Computed values

Task: estimate the HSE06 result for layered Al-doped Pca2₁ HfO2, Al on 12.5% of cation sites filling adjacent cation planes ⊥ b in turn, with compensating vacancies on 3.12% of O sites (Hf28Al4O62 cell at its equilibrium lattice parameters) (remark: not checked against measurements).
Answer: isotropic aggregate bulk modulus, (KV + KR)/2 191 GPa and polycrystalline shear modulus in the Hill approximation 97 GPa

Q: What does r2SCAN+rVV10 give for La,Nb-codoped polar orthorhombic ZrO2 (Pca2₁) with 6.25% La and 6.25% Nb on the cation sites (cell and ions relaxed to zero stress, single Zr28La2Nb2O64 SQS cell) (remark: not checked against measurements)?
A: The isotropic aggregate bulk modulus, (KV + KR)/2 is 195 GPa and the polycrystalline shear modulus in the Hill approximation is 100 GPa.

Q: What does r2SCAN+rVV10 give for the P21/c monoclinic phase of HfO2 with Si dopants occupying 6.25% of cation sites (cell and ions relaxed to zero stress, single Hf30Si2O64 SQS cell) (remark: not checked against measurements)?
A: The isotropic aggregate bulk modulus, (KV + KR)/2 is 209 GPa and the polycrystalline shear modulus in the Hill approximation is 96 GPa.

Q: What does r²SCAN give for Pca2₁ ZrO2 with 9.38% Zn on cation sites, compensated by vacancies on 4.69% of O sites (cell and ions relaxed to zero stress, single Zr29Zn3O61 SQS cell) (remark: not checked against measurements)?
A: The isotropic aggregate bulk modulus, (KV + KR)/2 is 193 GPa and the polycrystalline shear modulus in the Hill approximation is 83 GPa.

Task: estimate the r2SCAN+rVV10 result for Ta-doped polar orthorhombic (Pca2_1) HfO2 with Ta on 12.5% of the cation sites and compensating vacancies on 3.12% of the cation sites (cell and ions relaxed to zero stress, single Hf27Ta4O64 SQS cell) (remark: not checked against measurements).
Answer: isotropic aggregate bulk modulus, (KV + KR)/2 208 GPa and polycrystalline shear modulus in the Hill approximation 113 GPa

Q: What does HSE06 give for La,Ti-codoped polar orthorhombic (Pca2_1) HfO2 with La on 12.5% and Ti on 6.25% of the cation sites and compensating vacancies on 3.12% of the O sites (cell and ions relaxed to zero stress, single Hf26La4Ti2O62 SQS cell) (remark: not checked against measurements; the polar phase is strongly distorted; uncertain, as one strain is very soft)?
A: The isotropic aggregate bulk modulus, (KV + KR)/2 is 162 GPa and the polycrystalline shear modulus in the Hill approximation is 65 GPa.

Task: estimate the r²SCAN result for Pca2₁ Hf0.5Zr0.5O2 with 3.12% Be on cation sites, compensated by vacancies on 1.56% of O sites (cell and ions relaxed to zero stress, single Zr16Hf15BeO63 SQS cell) (remark: not checked against measurements).
Answer: isotropic aggregate bulk modulus, (KV + KR)/2 202 GPa and polycrystalline shear modulus in the Hill approximation 102 GPa

Task: estimate the r2SCAN+rVV10 result for tetragonal (P42/nmc) ZrO2 co-doped with 3.12 at.% La and 3.12 at.% Nb (cation basis) (cell and ions relaxed to zero stress, single Zr30LaNbO64 SQS cell) (remark: not checked against measurements).
Answer: isotropic aggregate bulk modulus, (KV + KR)/2 188 GPa and polycrystalline shear modulus in the Hill approximation 67 GPa

Q: What does HSE06 give for Pca2₁ Hf0.5Zr0.5O2 with 18.8% Dy on cation sites, compensated by vacancies on 4.69% of O sites (cell and ions relaxed to zero stress, single Hf13Zr13Dy6O61 SQS cell) (remark: not checked against measurements; the polar phase is strongly distorted; a more distorted form of the stress-free polar phase is lower; uncertain, as one strain is very soft)?
A: The isotropic aggregate bulk modulus, (KV + KR)/2 is 193 GPa and the polycrystalline shear modulus in the Hill approximation is 83 GPa.

Q: What does HSE06 give for La,Al-codoped polar orthorhombic (Pca2_1) HfO2 with La on 6.25% and Al on 6.25% of the cation sites and compensating vacancies on 3.12% of the O sites (cell and ions relaxed to zero stress, single Hf28La2Al2O62 SQS cell) (remark: not checked against measurements; the polar phase is strongly distorted)?
A: The isotropic aggregate bulk modulus, (KV + KR)/2 is 170 GPa and the polycrystalline shear modulus in the Hill approximation is 79 GPa.

Q: What does r2SCAN+rVV10 give for P21/c-phase ZrO2 with 3.12% of cation sites Al, 3.12% of cation sites Gd and 1.56% of O sites vacant to compensate charge (cell and ions relaxed to zero stress, single Zr30AlGdO63 SQS cell) (remark: not checked against measurements)?
A: The isotropic aggregate bulk modulus, (KV + KR)/2 is 174 GPa and the polycrystalline shear modulus in the Hill approximation is 92 GPa.

Task: estimate the r2SCAN+rVV10 result for Lu,Ta-codoped polar orthorhombic ZrO2 (Pca2₁) with 6.25% Lu and 6.25% Ta on the cation sites (cell and ions relaxed to zero stress, single Zr28Lu2Ta2O64 SQS cell) (remark: not checked against measurements).
Answer: isotropic aggregate bulk modulus, (KV + KR)/2 209 GPa and polycrystalline shear modulus in the Hill approximation 108 GPa

Task: estimate the r2SCAN+rVV10 result for P21/c Hf0.5Zr0.5O2 with 6.25% of the cations replaced by Lu, charge-balanced by O vacancies at 1.56% site concentration (cell and ions relaxed to zero stress, single Hf15Zr15Lu2O63 SQS cell) (remark: not checked against measurements).
Answer: isotropic aggregate bulk modulus, (KV + KR)/2 187 GPa and polycrystalline shear modulus in the Hill approximation 94 GPa

Task: estimate the PBEsol result for Ga,Nb-codoped polar orthorhombic ZrO2 (Pca2₁) with 3.12% Ga and 3.12% Nb on the cation sites (cell and ions relaxed to zero stress, single Zr30GaNbO64 SQS cell) (remark: not checked against measurements).
Answer: isotropic aggregate bulk modulus, (KV + KR)/2 198 GPa and polycrystalline shear modulus in the Hill approximation 99 GPa

Q: What does HSE06 give for Y,Ta-codoped polar orthorhombic HfO2 (Pca2₁) with 3.12% Y and 3.12% Ta on the cation sites (cell and ions relaxed to zero stress, single Hf30YTaO64 SQS cell) (remark: not checked against measurements)?
A: The isotropic aggregate bulk modulus, (KV + KR)/2 is 216 GPa and the polycrystalline shear modulus in the Hill approximation is 117 GPa.

Q: What does PBEsol give for polar Pca2₁ Hf0.5Zr0.5O2 with cation-site V and anion-site N fractions of 12.5% and 6.25% respectively (cell and ions relaxed to zero stress, single Hf14Zr14V4O60N4 SQS cell) (remark: not checked against measurements; uncertain, as one strain is very soft)?
A: The isotropic aggregate bulk modulus, (KV + KR)/2 is 168 GPa and the polycrystalline shear modulus in the Hill approximation is 75 GPa.